We ran ωB97X-D3(BJ) on gaseous PCl2(NEtMe)⁻ (doublet, anion of: dichloro(ethylmethylamino)phosphine) and found that its zero-point energy is 3.086 eV.